Calculated properties

1. CuLi2O2 (space group #71), neutral Cu vacancy, 25-atom cell: rSCAN (remark: doubtful) DOS within ~0.4 eV of EF 0.271 states/eV per atom
2. SrAg2Ge2 (space group I4/mmm): r²SCAN DOS within ~0.4 eV of EF 0.310 states/eV per atom
3. Si8Ti3W (space group #5): PW91 DOS within ~0.4 eV of EF 0.408 states/eV per atom
4. Y3Ni2PdAl3 (space group P-6): revPBE DOS within ~0.4 eV of EF 0.710 states/eV per atom